Simulation summary

cubic MgO (magnesium oxide) in Fm-3m, N–Ti defect pair (N_O–Ti_Mg), charge +1, atom: O with 1 Ti at 2.04 Å and 5 Mg at 2.12 to 2.20 Å, 2.0 Å from the defect | HSE06 ΔSCF on r2SCAN geometries (remark: such values missed their lab check) | O 1s core-level shift relative to the perfect crystal 0.82 eV
MoS2 (molybdenum sulfide), molybdenum recoil atom, 2H, bonded to 6 S, 150-atom periodic cell, 0 K, lattice optimised with r2SCAN+rVV10, PKA direction about 3° off the backward extension of a bond, 42° from the closest bond, 47° off the c axis, path 1.3 Å from the S atom lying 3.8 Å ahead | r2SCAN molecular dynamics (remark: not checked against measurements; from the kinematics of one head-on collision with a free atom) | lowest H ion impact energy that can deliver the threshold recoil for any residual damage 632 eV | lowest He ion impact energy that can deliver the threshold recoil for any residual damage 169 eV | lowest B ion impact energy that can deliver the threshold recoil for any residual damage 71.4 eV | lowest F ion impact energy that can deliver the threshold recoil for any residual damage 47.1 eV | lowest Ar ion impact energy that can deliver the threshold recoil for any residual damage 31.3 eV | lowest As ion impact energy that can deliver the threshold recoil for any residual damage 26.4 eV
monoclinic ZrO2 in P2_1/c, Sc–vacancy defect pair (Sc_Zr–v_O), most favourable atomic arrangement for each defect charge | r2SCAN (remark: not checked against measurements) | relaxation volume in charge state 0 -1.3 Å³
the gas-phase dissociative ionization e⁻ + Fe(CO)3(py) → Fe(CO)3 + pyridine⁺ + 2 e⁻, py: pyridine | PBE0-D3(BJ)//ωB97X-D3(BJ) (remark: not checked against measurements) | thermochemical threshold at 0 K 10.32 eV
amorphous indium gallium oxide with an atomic In:Ga ratio of 1:2, Ga atom (bonded to 4 O at 1.83 to 1.92 Å), defect-free, melt-quenched sample 4 | r2SCAN with semicore states (remark: such values missed their lab check; a learned potential made the glass) | nuclear quadrupole coupling constant C_Q of ⁷¹Ga -19.1 MHz
gas-phase abstraction channel Cu(dmap)2 + OH → Cu(CH3N(CH3)CHCH(CH3)O)(dmap) + H2O, dmap: 1-dimethylamino-2-propoxide | ωB97M-V//ωB97X-D3(BJ) (remark: this method missed its lab check on transition metals' reaction enthalpies) | enthalpy of reaction at 298 K -130.0 kJ/mol | Gibbs free energy of reaction at 100 °C and 1 bar -136.7 kJ/mol | Gibbs free energy of reaction at 200 °C and 1 bar -138.0 kJ/mol | Gibbs free energy of reaction at 300 °C and 1 bar -139.3 kJ/mol | Gibbs free energy of reaction at 400 °C and 1 bar -140.4 kJ/mol
SiH2Cl2* → SiH2Cl* + Cl* on Si-terminated C54-TiSi2(111) with 15.4 F/nm² preadsorbed, supercell area of 1.36 nm² | optB88-vdW//rev-vdW-DF2 (remark: the same calculation in rev-vdW-DF2 missed its lab check on clean surfaces' barriers; the layer has a lower arrangement that the search missed; the surface itself rearranges; counts from the reactant's rearranged layer; may include a further rebuilding of the surface) | saddle-point energy with respect to the gaseous reactant 1.16 eV
LaCl3(10-10), reaction La(CH3COO)* + Cl* + CH3COOH(g) → La(CH3COO)2* + HCl(g) at a top La atom (originally bonded to 8 Cl), 1.96 nm² supercell | RPBE//r2SCAN+rVV10 (remark: not checked against measurements) | ligand-uptake reaction energy 0.18 eV
the aqueous cleavage of the Si-O bond of Si(OSiH3)F2-OSiH3 (a cluster model of SiO2) by H3PO4, 4 further explicit waters, etchant at 1 mol/L, associative path | ωB97M-V/C-PCM//B3LYP-D4 (remark: this method missed its lab check; in ωB97M-V/SMD it lies below a neighboring minimum, so is no barrier from that side) | Gibbs free energy of the second transition state (H transfer) relative to the separated reactants at 25 °C 53.0 kJ/mol
amorphous InGaZnO_x (In/Ga/Zn molar ratio 2/1/3), Zn atom (with a share of the trapped electrons; neighbours O at 1.94, 1.97 and 2.35 Å; nearest metal Ga at 2.39 Å; 3.24 Å from the defect) at an O vacancy holding one H (charge -1; as H on metal; the missing O was bonded to 1 In and 3 Zn; nearest metals Zn at 2.0 Å, Zn at 2.2 Å, In at 2.2 Å, Zn at 2.4 Å and Zn at 3.2 Å) | HSE06 ΔSCF on r2SCAN geometries (remark: not checked against measurements; a learned potential made the glass; it may ionize in a larger cell; metals trap two of the electrons, and in HSE06 such forms are almost never as stable as charge +1; without the cell's charged background, about 0.2 eV higher per unit of positive charge) | Zn 2p XPS binding energy shift vs. the mean over Zn atoms in the defect-free film -0.16 eV
aqueous cleavage of the Si-O bond of Si(CH3)(OH)2-OSi(OH)3 (a cluster model of a low-k organosilicate) by HO2⁻ with its O-O bond intact, 3 added explicit waters, c(etchant) = 1 mol/L, along the associative path | ωB97M-V/SMD//B3LYP-D4 (remark: this method missed its lab check) | relative electronic energy of the pre-reactive complex (separated reactants set to zero) -102.1 kJ/mol | ΔE‡_el (separated reactants → TS1, Si-O bond formation) -58.1 kJ/mol | adduct-intermediate electronic energy measured from the reactants at infinite separation -67.1 kJ/mol | E_elec(TS2, Si–O breaking and H transfer) − E_elec(separated reactants) -31.8 kJ/mol | ΔE_elec of the product complex vs. separated reactants -64.7 kJ/mol
amorphous InGaZnO_x (In/Ga/Zn molar ratio 3/1/1), In atom (neighbours O at 2.04, 2.08, 2.15, 2.32 and 2.37 Å; nearest metal Zn at 3.09 Å; 2.16 Å from the defect) at an O vacancy (charge +2; the missing O was bonded to 4 In; nearest metals In at 2.2 Å, In at 2.4 Å, In at 2.5 Å, In at 2.8 Å and Zn at 3.3 Å) | LAK ΔSCF on r2SCAN geometries (remark: not checked against measurements; a learned potential made the glass; includes a lasting rearrangement of the glass; without the cell's charged background, about 0.2 eV higher per unit of positive charge) | In 3d XPS binding energy shift vs. the mean over In atoms in the defect-free film 0.33 eV
amorphous indium gallium oxide with an atomic In:Ga ratio of 1:5, O atom (bonded to 3 Ga; 3.85 Å from the defect) at interstitial H (charge -1; as a hydroxyl; nearest metals Ga at 2.4 Å, Ga at 2.5 Å, Ga at 2.5 Å, Ga at 2.7 Å and Ga at 2.8 Å) | r2SCAN (remark: not checked against measurements; a learned potential made the glass; metals trap two of the electrons, and in HSE06 such forms are almost never as stable as charge +1; without the cell's charged background, about 0.2 eV higher per unit of positive charge; with the core hole its sign may differ) | initial-state ΔBE(O 1s) vs. the O mean in the defect-free film 0.25 eV | ΔEB(O 1s, initial state) with respect to the same site in the defect-free cell -0.43 eV
rebonded SB-stepped Si(001)-2×1 surface (otherwise bare), reaction Br* + H* → HBr(g) (recombinative desorption) at the two atoms of the upper terrace's last dimer (Si-Br and Ge-H), 4.73 nm² supercell | rev-vdW-DF2//r2SCAN+rVV10 (remark: not checked against measurements; a structure isn't fully relaxed; the steps were kept buckled, though a level form with spins is lower in some methods) | ΔE_rxn (adsorbed products, before desorption) 2.07 eV
Sc-doped InP (F-43m, 3.1×10²⁰ cm⁻³, 1.56% of In sites substituted), regular array of uncharged dopant atoms, r2SCAN+rVV10-optimized cell of the undoped host, spin-orbit effects omitted | TASK on r2SCAN geometries (remark: not checked against measurements) | band center of the lowest Sc d-derived CB state above the valence-band maximum 2.52 eV | bottom of the lowest-lying scandium d band within the conduction band, with respect to the VBM 2.41 eV | top of the lowest scandium d level in the conduction band relative to the valence band maximum 2.67 eV | filling of the lowest Sc d level in the conduction band 0.0 % | Sc character of the lowest Sc d-derived conduction-band level 61 %
amorphous InGaZnO_x (In/Ga/Zn molar ratio 4/1/1), In atom (bonded to 6 O; 3.37 Å from the defect) at an O vacancy holding one H (charge -1; as H on metal; the missing O was bonded to 3 In; nearest metals In at 1.4 Å, In at 2.2 Å, In at 2.6 Å, In at 3.6 Å and Ga at 3.8 Å) | r2SCAN (remark: not checked against measurements; a learned potential made the glass; metals trap two of the electrons, and in HSE06 such forms are almost never as stable as charge +1; includes a lasting rearrangement of the glass; without the cell's charged background, about 0.2 eV higher per unit of positive charge; with the core hole its sign may differ) | initial-state ΔBE(In 1s) vs. the In mean in the defect-free film -0.47 eV | ΔEB(In 1s, initial state) with respect to the same site in the defect-free cell -0.15 eV
amorphous indium zinc oxide with an atomic In:Zn ratio of 1:2, O atom (bonded to 1 In and 3 Zn; 3.58 Å from the defect) at an O vacancy holding one H (charge +1; as H on metal; the missing O was bonded to 1 In and 3 Zn; nearest metals Zn at 1.9 Å, Zn at 2.0 Å, In at 2.3 Å, Zn at 2.6 Å and Zn at 3.4 Å) | HSE06 on r2SCAN geometries (remark: such values missed their lab check; a learned potential made the glass) | ¹⁷O NMR quadrupolar coupling parameter C_Q -2.80 MHz
V_As+2F defect near the interface of Al2O3 on In0.5Ga0.5As(001) with an As-terminated surface, depth 1.1 Å in the In0.5Ga0.5As, upper As-terminated (001) face against Al2O3, interface 1 | r2SCAN (remark: one site in one model; one charge is only metastable; the same calculation in HSE06 missed its lab check) | energy of the +1/0 transition level relative to the valence-band edge of In0.5Ga0.5As 0.73 eV | energy of the +1/-1 transition level relative to the valence-band edge of In0.5Ga0.5As 0.64 eV | energy of the 0/-1 transition level relative to the valence-band edge of In0.5Ga0.5As 0.55 eV
a regular O atom (as a self-trapping site) near the interface of amorphous Al2O3 on amorphous InGa3Zn2O8, 5.8 Å into the amorphous InGa3Zn2O8 from interface 1, at a site bonded to 1 Ga + 2 In, Fermi level at the VBM of amorphous InGa3Zn2O8 | HISS (remark: one site in one model; not checked against measurements) | charge-state 0 formation energy measured from the as-built neutral site 0.00 eV
wurtzite AlN, N-site Sb (Sb_N), -1 charge state, S = 1/2, symmetry close to Cs | DD-PBE0 on HSE06 geometries | integrated spin density summed over all Al sites 0.64 electrons | integrated spin density summed over all N sites 0.36 electrons | integrated spin density summed over all Sb sites 0.00 electrons
Rh(cyclo[CH2CHCHCHCHCH])(MeCp) adsorbed on Rh(100) | optB88-vdW//rev-vdW-DF2 (remark: the same calculation in rev-vdW-DF2 missed its lab check; a bond is so stretched that an adsorbate may be little more than its pieces) | ΔEf (vs. Rh(s), CH4(g), H2(g)) 8.89 eV
β-Si3N4(0001) surface with 6.0 NH2 and 6.0 NH groups per nm², etch step (*N)2TiF2 + HF(g) + H2O(g) → (*N)TiF3 + *NH + H2O(g) (HF breaking the Ti-N back bond, with H2O as the proton's relay; once the site has reacted with 1 HF; Ti in place of the reacting Si atom; the site also has a dative bond to *NH2), 1.50 nm² supercell | r2SCAN+rVV10 (remark: not checked against measurements) | overall reaction energy, separated reactants to separated products -0.97 eV | energy of the adsorbed products relative to the separated reactants, before desorption -1.52 eV
reaction H2* → 2 H* on Al-terminated D023-ZrAl3(110) | harmonic transition-state theory on rev-vdW-DF2 (remark: this method missed its lab check on barriers; DFT didn't follow the whole path) | log10 of the forward rate constant in s⁻¹ at 200 °C 5.4 | log10 of the forward rate constant in s⁻¹ at 300 °C 6.1 | log10 of the forward rate constant in s⁻¹ at 400 °C 6.6 | log10 kb (s⁻¹ per site, unit coverages) at 300 °C 4.7 | log10 of the reactive sticking probability at 300 °C -5.3
reaction Ti(HN(CH3)2)(N(CH3)2)Cp(NH)* → Ti(N(CH3)2)Cp(NH)* + HN(CH3)2* on N/Ti-terminated TiN(100) | harmonic transition-state theory on rev-vdW-DF2 (remark: this method missed its lab check on barriers) | log10 of the forward rate constant in s⁻¹ at 200 °C 10.4 | log10 of the forward rate constant in s⁻¹ at 300 °C 11.0 | log10 of the forward rate constant in s⁻¹ at 400 °C 11.4 | log10 kb (s⁻¹ per site, unit coverages) at 300 °C -0.9